Relaxed structures from a DFT study of P on Si's site at the Si core of the Frank partial of vacancy type in SiC (P63mc)

They can include metastable forms and reference structures, such as a clean host or a free molecule. Learned potentials proposed many of the starting structures, and made any amorphous part.

The defect in the dipole's cell (C360PSi359, charge -1), relaxed in r2SCAN:
720
Lattice="15.9459 -19.0004 0.0069 16.0182 19.0004 0.1043 0 0 12.3107" pbc="T T T"
C 14.196 -6.487 0.045
Si 24.799 -8.036 0.066
C 19.481 -6.545 0.062
Si 15.982 -5.928 0.059
Si 21.237 -5.862 0.066
C 16.029 -4.058 0.087
C 21.252 -3.997 0.079
C 10.708 -3.708 0.06
Si 17.794 -3.435 0.087
Si 12.548 -3.336 0.09
C 17.867 -1.564 0.109
Si 16.128 -0.933 0.127
Si 21.35 -0.909 0.108
C 16.109 0.931 0.145
Si 19.494 1.555 0.138
C 8.986 2.864 0.114
C 14.288 3.411 0.141
C 19.48 3.423 0.115
Si 10.731 3.747 0.143
Si 21.243 3.971 0.094
Si 16.028 4.057 0.124
C 10.688 5.605 0.108
Si 7.118 5.747 0.064
C 21.278 5.835 0.096
C 16.009 5.931 0.105
Si 12.458 6.376 0.108
Si 17.771 6.569 0.096
C 7.128 7.655 0.063
C 12.468 8.255 0.091
C 17.769 8.462 0.083
Si 10.66 8.685 0.084
Si 15.992 9.078 0.085
C 10.663 10.565 0.069
C 12.689 -1.51 0.165
Si 10.978 -0.87 0.22
C 21.221 0.937 0.184
Si 14.379 1.551 0.176
C 11.039 0.919 0.277
Si 9.219 1.023 0.388
Si 6.353 0.229 1.224
C 7.998 -3.32 1.407
Si 4.456 -2.308 1.425
C 4.492 -0.358 1.353
Si 0.787 0.323 1.448
C 16.785 -16.753 1.486
C 18.619 -14.2 1.525
C 13.235 -14.037 1.517
Si 15.031 -13.489 1.523
Si 20.407 -13.518 1.549
C 15.044 -11.569 1.546
C 9.728 -11.106 1.527
Si 13.286 -10.823 1.542
C 7.945 -8.392 1.506
Si 11.514 -8.148 1.541
C 6.165 -5.678 1.48
Si 7.97 -5.227 1.464
C 2.628 -2.903 1.457
C 6.348 2.285 1.48
Si 2.663 2.877 1.478
C 20.403 -11.587 1.573
Si 18.609 -10.995 1.562
C 18.599 -9.095 1.578
C 13.267 -8.929 1.555
C 23.925 -8.746 1.603
Si 16.831 -8.455 1.574
Si 22.119 -8.303 1.593
C 16.844 -6.566 1.595
C 22.118 -6.436 1.604
C 11.519 -6.265 1.555
Si 18.61 -5.934 1.602
Si 13.339 -5.831 1.585
Si 23.866 -5.704 1.605
C 18.644 -4.063 1.622
C 13.396 -3.982 1.625
C 23.842 -3.887 1.608
Si 15.181 -3.417 1.631
Si 20.396 -3.403 1.621
Si 9.816 -3.012 1.603
Si 25.49 -2.959 1.606
C 29.11 -2.933 1.596
C 20.481 -1.545 1.638
Si 24.213 -1.08 1.602
Si 18.721 -0.935 1.65
C 30.896 -0.306 1.577
C 25.214 0.493 1.571
Si 27.152 0.537 1.587
C 27.365 2.522 1.603
Si 29.184 3.023 1.604
Si 8.036 3.308 1.628
C 22.084 3.303 1.643
Si 23.888 3.767 1.614
C 8.029 5.218 1.615
C 23.925 5.623 1.616
C 18.639 5.932 1.638
Si 25.751 5.99 1.622
Si 9.777 6.099 1.64
Si 15.125 6.537 1.643
Si 20.418 6.498 1.63
C 9.798 7.982 1.625
Si 7.983 8.377 1.604
C 15.123 8.423 1.627
C 20.419 8.383 1.619
Si 23.993 8.715 1.618
Si 13.329 8.943 1.627
Si 18.657 9.073 1.62
C 13.319 10.843 1.611
C 18.643 10.973 1.607
Si 11.51 11.304 1.607
Si 22.203 11.41 1.605
Si 16.859 11.632 1.607
C 11.495 13.218 1.6
C 16.842 13.554 1.594
Si 13.216 14.092 1.597
Si 18.639 14.171 1.584
Si 14.97 16.755 1.58
C 15.273 -1.552 1.668
Si 13.547 -0.914 1.701
C 13.56 0.927 1.729
C 18.655 0.928 1.669
P 22.143 1.483 1.676
Si 16.934 1.562 1.682
C 11.676 3.322 1.693
C 16.887 3.44 1.665
Si 13.407 3.991 1.678
Si 18.635 4.057 1.653
C 13.37 5.842 1.65
C 9.948 -1.18 1.789
Si 11.823 1.507 1.79
C 8.762 -0.07 2.038
C 7.281 -0.562 2.607
Si 7.18 -2.513 2.901
Si 3.564 0.304 2.927
C 14.044 -16.691 3.033
Si 15.873 -16.099 3.031
Si 8.847 -7.853 3.044
C 8.832 -5.952 3.021
Si 5.313 -4.951 3.012
C 5.346 -3.005 2.973
C 1.72 -0.325 2.973
C 3.587 2.237 3.007
Si 5.403 2.908 3.028
C 15.916 -14.172 3.057
Si 17.714 -13.556 3.067
Si 12.383 -13.299 3.06
C 17.719 -11.636 3.094
C 12.386 -11.382 3.077
Si 15.944 -10.968 3.089
Si 21.265 -10.883 3.12
Si 10.636 -10.573 3.068
C 15.937 -9.072 3.107
C 21.253 -8.995 3.127
C 10.601 -8.679 3.073
Si 14.179 -8.365 3.1
Si 19.474 -8.432 3.122
Si 24.799 -8.036 3.143
C 14.196 -6.487 3.122
C 19.481 -6.545 3.139
C 24.8 -6.167 3.143
Si 15.982 -5.928 3.136
Si 21.237 -5.861 3.144
Si 10.661 -5.573 3.093
Si 26.52 -5.257 3.145
C 10.708 -3.708 3.138
Si 22.992 -3.308 3.148
C 26.49 -3.331 3.143
Si 28.157 -2.325 3.134
C 23.151 -1.414 3.147
C 28.063 -0.269 3.121
Si 29.957 0.354 3.118
C 24.703 3.093 3.149
Si 26.544 3.318 3.148
C 5.384 4.872 3.08
Si 7.118 5.747 3.141
C 7.128 7.655 3.141
C 10.663 10.565 3.146
C 21.304 10.841 3.145
C 15.975 10.981 3.149
Si 14.174 11.555 3.148
Si 19.539 11.582 3.143
C 14.148 13.494 3.137
C 19.529 13.504 3.126
Si 15.928 14.188 3.131
C 15.905 16.116 3.117
Si 17.727 16.75 3.099
C 16.029 -4.058 3.165
C 21.252 -3.997 3.156
Si 17.794 -3.435 3.165
Si 12.548 -3.336 3.168
C 17.867 -1.564 3.189
C 12.689 -1.51 3.243
Si 16.129 -0.934 3.207
Si 21.353 -0.908 3.168
C 16.11 0.931 3.228
C 21.232 0.937 3.164
Si 24.463 1.26 3.178
Si 19.503 1.553 3.198
C 8.986 2.864 3.192
C 14.289 3.411 3.22
C 19.483 3.422 3.19
Si 10.731 3.747 3.221
Si 21.247 3.968 3.194
Si 16.028 4.057 3.205
C 26.604 5.247 3.16
C 10.688 5.605 3.186
C 21.28 5.833 3.165
C 16.009 5.931 3.184
Si 23.079 6.316 3.159
Si 12.457 6.376 3.186
Si 17.771 6.569 3.176
C 23.077 8.195 3.156
C 12.468 8.255 3.169
C 17.768 8.462 3.161
Si 10.66 8.685 3.162
Si 21.323 8.948 3.156
Si 15.992 9.078 3.163
Si 10.978 -0.87 3.298
Si 14.38 1.551 3.258
C 11.039 0.919 3.355
Si 9.22 1.023 3.466
Si 6.352 0.229 4.301
C 4.492 -0.358 4.431
Si 7.97 -5.227 4.542
C 7.998 -3.32 4.484
C 2.628 -2.903 4.534
Si 4.456 -2.307 4.503
Si 0.788 0.323 4.524
C 16.786 -16.753 4.563
C 18.62 -14.2 4.602
C 13.239 -14.034 4.595
Si 15.034 -13.487 4.601
Si 20.407 -13.517 4.626
C 15.045 -11.567 4.624
C 9.733 -11.098 4.605
Si 18.609 -10.995 4.639
Si 13.288 -10.821 4.619
C 13.267 -8.928 4.633
C 7.945 -8.39 4.583
Si 11.514 -8.148 4.618
C 11.519 -6.265 4.632
C 6.165 -5.677 4.558
C 6.348 2.285 4.557
Si 2.664 2.878 4.555
C 20.403 -11.587 4.651
C 18.599 -9.095 4.655
C 23.925 -8.746 4.68
Si 16.831 -8.454 4.651
Si 22.119 -8.302 4.671
C 16.845 -6.565 4.672
C 22.118 -6.435 4.681
Si 18.612 -5.933 4.68
Si 13.339 -5.831 4.663
Si 23.866 -5.704 4.682
C 18.647 -4.06 4.699
C 13.397 -3.982 4.703
C 23.843 -3.887 4.685
Si 15.182 -3.417 4.709
Si 20.399 -3.396 4.696
Si 9.816 -3.012 4.68
Si 25.491 -2.96 4.683
C 29.112 -2.933 4.672
C 15.274 -1.553 4.747
C 20.49 -1.533 4.71
Si 24.228 -1.074 4.684
Si 18.73 -0.933 4.726
C 30.899 -0.306 4.652
C 25.315 0.456 4.67
Si 27.203 0.527 4.672
C 18.683 0.929 4.743
Si 22.227 1.482 4.727
C 27.378 2.525 4.681
Si 29.191 3.027 4.682
Si 8.036 3.308 4.705
C 22.103 3.346 4.717
C 16.891 3.439 4.743
Si 23.889 3.792 4.697
Si 18.641 4.052 4.734
C 8.029 5.219 4.692
C 23.938 5.645 4.696
C 13.371 5.842 4.728
C 18.641 5.929 4.715
Si 25.759 6.001 4.701
Si 9.777 6.099 4.718
Si 15.126 6.537 4.721
Si 20.421 6.494 4.708
C 9.798 7.983 4.703
Si 7.983 8.377 4.682
C 15.123 8.423 4.705
C 20.42 8.381 4.695
Si 23.995 8.717 4.695
Si 13.329 8.944 4.704
Si 18.658 9.072 4.697
C 13.319 10.843 4.689
C 18.643 10.972 4.685
Si 11.51 11.304 4.684
Si 22.203 11.41 4.682
Si 16.859 11.632 4.685
C 11.495 13.219 4.677
C 16.842 13.554 4.671
Si 13.217 14.093 4.674
Si 18.638 14.172 4.662
Si 14.972 16.756 4.656
Si 13.548 -0.915 4.779
C 13.561 0.927 4.809
Si 16.951 1.562 4.759
C 11.676 3.322 4.771
Si 13.408 3.991 4.757
C 9.948 -1.18 4.867
Si 11.824 1.507 4.869
C 8.762 -0.07 5.115
C 7.281 -0.562 5.685
Si 7.179 -2.513 5.978
Si 3.564 0.305 6.005
C 14.05 -16.69 6.111
Si 15.875 -16.097 6.109
C 15.918 -14.17 6.135
Si 17.715 -13.555 6.145
Si 12.388 -13.294 6.138
Si 10.64 -10.57 6.146
Si 8.847 -7.853 6.122
C 8.832 -5.952 6.099
Si 5.312 -4.95 6.09
C 5.345 -3.005 6.051
C 1.721 -0.325 6.051
C 3.587 2.237 6.085
Si 5.403 2.908 6.106
C 17.72 -11.635 6.172
C 12.389 -11.378 6.155
Si 15.945 -10.967 6.167
Si 21.265 -10.883 6.198
C 15.937 -9.071 6.184
C 21.253 -8.995 6.205
C 10.602 -8.676 6.152
Si 14.179 -8.364 6.178
Si 19.474 -8.431 6.2
Si 24.799 -8.035 6.221
C 14.196 -6.486 6.2
C 19.481 -6.544 6.217
C 24.8 -6.166 6.221
Si 15.983 -5.927 6.214
Si 21.236 -5.859 6.221
Si 10.661 -5.573 6.171
Si 26.521 -5.255 6.222
C 16.031 -4.058 6.242
C 21.252 -3.995 6.233
C 10.708 -3.708 6.215
Si 17.796 -3.434 6.243
Si 12.548 -3.336 6.246
Si 22.993 -3.308 6.225
C 26.493 -3.328 6.221
Si 28.164 -2.325 6.213
C 23.157 -1.421 6.224
C 28.095 -0.27 6.203
Si 29.97 0.354 6.199
Si 24.484 1.26 6.194
C 24.722 3.104 6.223
Si 26.552 3.326 6.225
C 5.384 4.872 6.158
C 26.613 5.256 6.237
Si 7.118 5.748 6.219
C 21.281 5.837 6.246
Si 23.08 6.321 6.236
C 7.128 7.655 6.218
C 23.078 8.2 6.234
C 12.468 8.255 6.247
C 17.769 8.461 6.239
Si 10.66 8.685 6.239
Si 21.324 8.948 6.233
Si 15.993 9.078 6.24
C 10.663 10.566 6.224
C 21.304 10.842 6.222
C 15.975 10.981 6.226
Si 14.175 11.555 6.225
Si 19.539 11.583 6.221
C 14.148 13.495 6.214
C 19.529 13.504 6.204
Si 15.928 14.188 6.209
C 15.905 16.116 6.195
Si 17.727 16.75 6.177
C 17.873 -1.562 6.266
C 12.689 -1.51 6.321
Si 16.133 -0.934 6.284
Si 21.359 -0.901 6.253
C 16.12 0.931 6.304
C 21.264 0.918 6.273
Si 19.542 1.543 6.28
Si 14.386 1.55 6.334
C 8.986 2.864 6.269
C 14.291 3.411 6.298
C 19.493 3.418 6.268
Si 10.731 3.747 6.299
Si 21.261 3.964 6.26
Si 16.031 4.056 6.282
C 10.688 5.606 6.264
C 16.01 5.93 6.261
Si 12.457 6.377 6.264
Si 17.773 6.568 6.253
Si 10.978 -0.87 6.376
C 11.039 0.918 6.433
Si 9.219 1.023 6.544
Si 6.352 0.229 7.379
C 4.491 -0.358 7.509
C 16.787 -16.752 7.641
C 6.164 -5.677 7.636
Si 7.97 -5.227 7.62
C 7.997 -3.32 7.562
C 2.628 -2.903 7.612
Si 4.456 -2.307 7.58
Si 0.791 0.323 7.604
C 6.348 2.285 7.635
Si 2.664 2.878 7.633
C 18.62 -14.199 7.68
C 13.241 -14.032 7.673
Si 15.035 -13.486 7.679
Si 20.407 -13.517 7.704
C 15.046 -11.566 7.702
C 20.403 -11.587 7.729
C 9.734 -11.097 7.682
Si 18.609 -10.994 7.717
Si 13.289 -10.82 7.697
C 18.599 -9.094 7.733
C 13.268 -8.927 7.711
Si 16.831 -8.454 7.729
C 7.946 -8.389 7.662
Si 22.119 -8.301 7.749
Si 11.514 -8.147 7.697
C 11.52 -6.264 7.711
Si 13.34 -5.831 7.741
C 30.905 -0.305 7.734
C 25.321 0.455 7.715
Si 27.21 0.527 7.737
C 16.842 13.554 7.749
Si 18.638 14.172 7.74
Si 14.974 16.756 7.735
C 23.925 -8.745 7.758
C 16.845 -6.565 7.75
C 22.117 -6.434 7.759
Si 18.611 -5.933 7.758
Si 23.866 -5.704 7.76
C 18.647 -4.061 7.777
C 13.397 -3.982 7.78
C 23.844 -3.888 7.763
Si 15.183 -3.416 7.786
Si 20.4 -3.397 7.776
Si 9.816 -3.012 7.758
Si 25.492 -2.96 7.762
C 29.114 -2.934 7.752
C 15.275 -1.553 7.823
C 20.492 -1.54 7.794
Si 24.23 -1.074 7.754
Si 18.736 -0.932 7.805
C 18.692 0.93 7.824
Si 22.222 1.481 7.842
Si 16.96 1.562 7.836
C 27.381 2.527 7.759
Si 29.193 3.028 7.759
Si 8.036 3.308 7.783
C 11.677 3.322 7.848
C 22.106 3.345 7.798
C 16.894 3.439 7.82
Si 23.892 3.791 7.765
Si 13.408 3.991 7.833
Si 18.646 4.049 7.807
C 8.029 5.219 7.77
C 23.939 5.646 7.77
C 13.371 5.842 7.805
C 18.643 5.928 7.792
Si 25.76 6.002 7.776
Si 9.777 6.099 7.795
Si 15.126 6.537 7.798
Si 20.421 6.496 7.784
C 9.797 7.983 7.78
Si 7.982 8.377 7.76
C 15.123 8.423 7.782
C 20.419 8.383 7.773
Si 23.996 8.719 7.773
Si 13.329 8.944 7.782
Si 18.658 9.072 7.775
C 13.319 10.843 7.767
C 18.643 10.973 7.762
Si 11.51 11.305 7.762
Si 22.203 11.41 7.76
Si 16.859 11.632 7.762
C 11.496 13.219 7.755
Si 13.217 14.092 7.753
C 9.948 -1.18 7.945
Si 13.549 -0.915 7.856
C 13.563 0.927 7.884
Si 11.825 1.507 7.945
C 8.761 -0.071 8.193
C 7.281 -0.562 8.762
C 5.345 -3.005 9.129
Si 7.179 -2.513 9.056
C 1.721 -0.325 9.13
Si 3.564 0.305 9.084
C 14.048 -16.69 9.189
Si 15.875 -16.098 9.187
C 15.918 -14.171 9.214
Si 17.714 -13.555 9.223
Si 12.386 -13.296 9.215
C 12.388 -11.38 9.232
Si 15.944 -10.967 9.245
Si 10.639 -10.57 9.223
C 10.602 -8.677 9.23
Si 8.847 -7.853 9.2
C 8.832 -5.952 9.177
Si 10.661 -5.573 9.249
Si 5.312 -4.95 9.168
Si 24.484 1.26 9.203
C 3.587 2.237 9.163
Si 5.403 2.908 9.184
C 5.384 4.872 9.235
C 17.72 -11.635 9.25
Si 21.265 -10.883 9.276
C 15.937 -9.071 9.263
C 21.253 -8.995 9.282
Si 14.179 -8.364 9.256
Si 19.474 -8.431 9.278
Si 24.799 -8.036 9.299
C 14.196 -6.486 9.278
C 19.481 -6.544 9.295
C 24.8 -6.167 9.299
Si 15.983 -5.927 9.292
Si 21.236 -5.859 9.299
Si 26.521 -5.256 9.301
C 16.031 -4.058 9.32
C 21.252 -3.995 9.313
C 10.708 -3.708 9.293
Si 17.796 -3.434 9.32
Si 12.548 -3.336 9.323
Si 22.993 -3.309 9.302
C 26.493 -3.33 9.3
Si 28.162 -2.326 9.291
C 17.872 -1.562 9.342
C 23.156 -1.421 9.301
Si 21.359 -0.902 9.336
C 28.087 -0.27 9.279
Si 29.966 0.354 9.277
C 8.986 2.864 9.347
C 24.714 3.099 9.299
Si 26.55 3.323 9.301
C 19.492 3.419 9.347
Si 21.259 3.968 9.333
C 26.609 5.252 9.313
C 10.688 5.606 9.341
Si 7.118 5.748 9.297
C 21.281 5.839 9.324
C 16.01 5.93 9.338
Si 23.079 6.321 9.31
Si 12.457 6.377 9.341
Si 17.773 6.568 9.329
C 7.128 7.655 9.296
C 23.078 8.2 9.311
C 12.468 8.255 9.324
C 17.769 8.461 9.316
Si 10.66 8.685 9.317
Si 21.324 8.948 9.31
Si 15.993 9.078 9.318
C 10.663 10.565 9.302
C 21.304 10.842 9.301
C 15.975 10.981 9.304
Si 14.175 11.555 9.303
Si 19.539 11.583 9.298
C 14.148 13.495 9.293
C 19.529 13.504 9.282
Si 15.928 14.188 9.287
C 15.905 16.116 9.274
Si 17.727 16.75 9.256
C 12.689 -1.51 9.398
Si 16.132 -0.934 9.36
C 16.118 0.931 9.378
C 21.263 0.919 9.389
Si 19.539 1.546 9.368
Si 14.385 1.55 9.41
C 14.291 3.411 9.374
Si 10.731 3.747 9.376
Si 16.031 4.056 9.357
Si 10.978 -0.87 9.453
C 11.039 0.919 9.509
Si 9.219 1.023 9.621
Si 6.352 0.229 10.457
C 7.998 -3.32 10.639
C 4.492 -0.358 10.587
C 16.785 -16.753 10.72
C 7.945 -8.391 10.74
C 6.165 -5.678 10.713
Si 7.97 -5.227 10.698
C 2.628 -2.903 10.69
Si 4.456 -2.307 10.658
Si 0.788 0.323 10.683
C 6.348 2.285 10.713
Si 2.664 2.877 10.711
C 18.62 -14.2 10.758
C 13.237 -14.035 10.75
Si 15.033 -13.487 10.757
Si 20.407 -13.517 10.782
C 15.045 -11.568 10.78
C 20.403 -11.587 10.806
C 9.732 -11.099 10.759
Si 18.609 -10.995 10.795
Si 13.287 -10.822 10.775
C 18.599 -9.095 10.811
C 13.267 -8.929 10.789
C 23.925 -8.746 10.836
Si 16.831 -8.455 10.807
Si 22.119 -8.302 10.826
Si 11.514 -8.148 10.775
C 16.845 -6.565 10.828
C 22.118 -6.436 10.837
C 11.519 -6.265 10.789
Si 18.611 -5.933 10.835
Si 13.339 -5.831 10.818
Si 23.866 -5.705 10.838
C 23.842 -3.888 10.842
Si 9.816 -3.012 10.835
Si 25.492 -2.963 10.84
C 29.111 -2.933 10.831
Si 24.225 -1.082 10.828
C 30.897 -0.306 10.814
C 25.288 0.461 10.774
Si 27.191 0.526 10.809
C 27.373 2.522 10.836
Si 29.188 3.026 10.836
Si 23.885 3.79 10.84
C 8.029 5.219 10.847
C 23.936 5.642 10.846
Si 7.983 8.377 10.837
C 13.319 10.843 10.844
C 18.643 10.972 10.84
Si 11.51 11.304 10.84
Si 22.203 11.41 10.838
Si 16.859 11.632 10.84
C 11.495 13.218 10.833
C 16.842 13.554 10.827
Si 13.216 14.092 10.831
Si 18.639 14.172 10.817
Si 14.971 16.756 10.814
C 18.646 -4.06 10.855
C 13.397 -3.982 10.858
Si 15.182 -3.417 10.863
Si 20.398 -3.397 10.856
C 15.274 -1.553 10.899
C 20.488 -1.534 10.876
Si 13.548 -0.914 10.933
Si 18.728 -0.933 10.883
C 18.678 0.929 10.904
Si 16.947 1.562 10.913
Si 8.036 3.308 10.861
C 11.676 3.322 10.925
C 16.89 3.439 10.897
C 22.096 3.352 10.88
Si 13.407 3.991 10.91
Si 18.639 4.053 10.881
C 13.371 5.842 10.883
C 18.641 5.929 10.87
Si 25.757 5.999 10.852
Si 9.777 6.099 10.873
Si 15.126 6.537 10.875
Si 20.42 6.495 10.861
C 9.798 7.983 10.858
C 15.123 8.423 10.86
C 20.42 8.382 10.852
Si 23.995 8.716 10.851
Si 13.329 8.944 10.86
Si 18.658 9.072 10.852
C 9.948 -1.18 11.022
C 13.561 0.927 10.96
Si 11.823 1.507 11.021
Si 22.191 1.493 10.958
C 8.762 -0.07 11.27
C 7.281 -0.562 11.84
Si 7.18 -2.513 12.134
Si 5.313 -4.951 12.245
C 5.346 -3.005 12.206
C 1.72 -0.326 12.207
Si 3.564 0.304 12.161
C 3.587 2.237 12.24
C 14.043 -16.692 12.267
Si 15.872 -16.099 12.265
C 15.916 -14.172 12.291
Si 17.713 -13.556 12.301
Si 12.382 -13.3 12.293
C 17.719 -11.636 12.328
C 12.385 -11.383 12.31
Si 15.944 -10.968 12.323
Si 10.636 -10.574 12.302
C 15.937 -9.072 12.34
C 10.601 -8.68 12.308
Si 14.179 -8.365 12.334
Si 8.847 -7.854 12.278
C 8.832 -5.952 12.255
Si 10.661 -5.573 12.327
Si 24.453 1.262 12.27
Si 5.403 2.908 12.261
C 5.384 4.872 12.313
Si 17.727 16.75 12.333
Si 21.265 -10.883 12.353
C 21.253 -8.995 12.36
Si 19.474 -8.432 12.355
C 24.8 -6.167 12.377
Si 26.52 -5.258 12.379
Si 22.991 -3.308 12.381
C 26.49 -3.332 12.378
Si 28.155 -2.326 12.369
C 23.149 -1.413 12.38
C 28.055 -0.269 12.361
Si 29.954 0.354 12.357
C 24.699 3.092 12.374
Si 26.541 3.317 12.378
C 26.602 5.245 12.39
Si 23.078 6.315 12.388
C 23.077 8.195 12.389
Si 21.323 8.948 12.389
C 21.304 10.841 12.378
C 15.975 10.981 12.382
Si 14.174 11.555 12.381
Si 19.539 11.582 12.376
C 14.148 13.494 12.37
C 19.529 13.504 12.359
Si 15.928 14.188 12.364
C 15.904 16.116 12.351
